{"compound": "Ca3 Ge1 Ni7 Si1", "space_group": "#166", "system": "R-3m-type order, 100% pairs of dissimilar atoms", "method": "PBEsol", "electronic DOS in a window of about ±0.4 eV centered on the Fermi energy [states/eV per atom]": 0.588, "G_VRH [GPa]": 55.02, "Hill Young's modulus EH [GPa]": 141.5, "highest Gamma-point phonon wavenumber of the calculated cell [cm^-1]": 403.3, "configurational energy (R3m ordering taken as zero) [meV/atom]": 0.065, "νH": 0.286}
{"compound": "Hf1 Ni1 Ti1", "space_group": "#62", "method": "r2SCAN", "remark": "doubtful: the average over energy may be far from the value at the Fermi level itself, and can even change the other way", "electronic DOS in a window of about ±0.4 eV centered on the Fermi energy [states/eV per atom]": 0.822}
{"compound": "σ-Ta2Al", "method": "r2SCAN", "electronic DOS in a window of about ±0.4 eV centered on the Fermi energy [states/eV per atom]": 0.575}
{"compound": "Ag6 Cu3 In2", "space_group": "#12", "system": "at the lattice parameters of Au3Ag6In2", "method": "HSE12s+SOC", "electronic DOS in a window of about ±0.4 eV centered on the Fermi energy [states/eV per atom]": 0.246}